Computed values

compound; symmetry; case; method; remark; result
a single Rh adatom on Ir(111); -; unreacted with the surface; PBEsol; the same calculation in r2SCAN+rVV10 missed its lab check; −E_ads, relative to the free atom (positive for stable adsorption) 5.27 eV
amorphous oxide with a metal composition of In:Ga:Zn = 1:1:2; -; Zn atom (bonded to 4 O at 1.93 to 2.11 Å) (the lower in coupling of 2 such), non-defective cell, melt-quench realization 2; r2SCAN with semicore states; "such values missed their lab check; a learned potential made the glass"; C_Q (e²qQ/h) of ⁶⁷Zn -25.2 MHz
amorphous InGaZnO4 of low density (5.53 g/cm³); -; "O vacancy (charge +1; the missing O was bonded to 1 In, 1 Ga and 2 Zn; nearest metals Ga at 1.8 Å, Zn at 2.0 Å, In at 2.3 Å, Zn at 2.6 Å and Ga at 3.5 Å)"; HSE06 on r2SCAN geometries; "not checked against measurements; a learned potential made the glass; this form is never the stable one in HSE06"; "overall ESR hyperfine broadening from In, Ga and H nuclei (standard deviation σ) 59.7 mT; overall ESR hyperfine broadening from In, Ga and H nuclei (standard deviation σ, single dominant nucleus excluded) 36.3 mT; spin-density participation ratio normalised to a cell of about 170 atoms 0.069"
a 4-atom Sb cluster on bare monoclinic HfO2(-111); -; lowest form found, unreacted with the surface; r2SCAN+rVV10; this method missed its lab check; "average adatom–adatom binding energy per atom of the cluster, isolated-adatom reference (positive = attractive) 1.29 eV; energy to remove one atom from the cluster as an isolated adatom 1.54 eV; mean adsorption energy per atom relative to free atoms (positive = exothermic) 2.51 eV; ΔE of fission into supported clusters of size 2 and 2 1.48 eV"
quartz (SiO2); P3_221; pair made of substitutional N on the O site and substitutional Sn on the Si site, charge 0, spin 1/2, about C1 symmetry, nucleus: O with 2 Si at 1.60 Å, 2.64 Å from the atom with the most spin; HSE06; -; "a_iso(¹⁷O) -3.69 MHz; anisotropic ¹⁷O hyperfine coupling constant b (A∥ = a + 2b) -1.47 MHz; oxygen-17 quadrupole coupling constant (QCC) -5.15 MHz; asymmetry of the EFG tensor 0.33; site spin magnetisation (Voronoi-cell integration) 0.007 electrons; integrated p spin density inside the atomic PAW sphere 0.005 electrons"
Sr-substituted ZnO in the rocksalt structure (Sr cation-site fraction 8.33%); -; no applied stress, one SQS realization with cell contents Zn44Sr4O48; r2SCAN+rVV10; this method missed its lab check; relative energy (wurtzite phase = 0) 150.5 meV per formula unit
electron-attachment-induced fragmentation of vapor-phase IrO(OH) into Ir(OH)⁻ and neutral O; -; -; ωB97M-V//ωB97X-D3(BJ); "not checked against measurements; a ground state's spin is unsure"; 0 K thermochemical limit for the reaction 4.40 eV
CoSi; P2_13; suspended (100)-oriented film, 1.75 nm in thickness,, 32-atomic-layer slab, Co/Si termination on both sides, each cut 1.32 Å above the adjacent Co/Si layer; r2SCAN; "not checked against measurements; magnetic here, unlike the bulk, perhaps spuriously"; "excess energy with respect to bulk at 0 K 0.195 eV atom⁻¹; excess energy per unit nominal surface area at 0 K 2.60 J/m^2"
gas-phase abstraction CuI + H → Cu + HI; -; -; ωB97X-D3(BJ); -; "first reactant's reacting Cu–I bond length 2.37 Å; Mayer bond order of the first reactant's reacting copper–iodine bond 1.04; Hirshfeld partial charge on the Cu atom of the first reactant 0.36 e"
wurtzite ZnO; P63mc; Na on Zn's site next to a vacancy of O, in its lowest form at each charge; DD-r2SCAN; not checked against measurements; "(1+/1-) defect level above the top of the valence band 2.60 eV; shift per unit pressure of the (+1/-1) defect level measured from the valence band edge, ET − EV -52 meV/GPa; pressure derivative of the (+1/-1) level depth below the conduction-band minimum 68 meV/GPa"
nitrogen dangling bond (two silicon neighbors) with added hydrogen close to the interface between Si2N2O and (001) silicon; -; at a depth of 0.4 Å in amorphous Si2N2O from interface 1; HSE06; "one site in one model; the defect moves or rebonds away from this site; a lower structure may be missing; not checked against measurements"; binding energy (positive if bound) relative to interstitial H 4.5 Å into the amorphous Si2N2O (Fermi level at the CBM of Si) 0.58 eV
decomposition of chemisorbed or physisorbed HN(CH3)2 to surface-bound CH3NHCH2 and H on Al/Co-terminated CoAl(110); -; -; rev-vdW-DF2; not checked against measurements; reaction energy with each species adsorbed separately -0.37 eV
gas-phase reaction BiH2Br → BiH + HBr; -; -; transition-state theory on CCSD(T)//ωB97M-V; "not checked against measurements; the products need a change of spin"; "log10 of the high-pressure-limit rate constant in s⁻¹ at 200 °C -1.4; log10 of the high-pressure-limit rate constant in s⁻¹ at 300 °C 1.2; log10 of the high-pressure-limit rate constant in s⁻¹ at 400 °C 3.1"
bare Ge(100) p(2×2) surface with tilted dimers; -; "Ge atom (in GeH3; bonded to 3 H, and to Ge of the surface) of reacted GeH4 (split into GeH3 (on Ge) and H (on Ge)), adsorbate coverage of 0.78 per nm²"; r2SCAN on r2SCAN+rVV10 geometries; other products may be lower; "ground-state Bader charge of Ge 0.95 e; atoms-in-molecules (AIM) charge on Ge with the core vacancy present and its charge counted 0.84 e; core-hole-induced increase in the adsorbate's Bader electron count (overestimates CT) 0.59"
CH3NH2 adsorbed on Mo(111); -; -; r2SCAN+rVV10//rev-vdW-DF2; the same calculation in rev-vdW-DF2 missed its lab check; "adsorption energy (negative values indicate binding) -1.38 eV; formation energy relative to CH4(g), NH3(g) and H2(g) -0.23 eV"
non-polar orthorhombic (Pbcn) HfO2 with Zr on 75% of the cation sites, with the dopants filling adjacent cation planes in turn, normal to the polar phase's b axis; -; σ = 0, Zr24Hf8O64 supercell; PBEsol; -; "min(apc, bpc, cpc) 4.966 Å; pseudocubic lattice parameter bpc, with apc ≤ bpc ≤ cpc 5.197 Å; length of the longest pseudocubic cell edge 5.684 Å"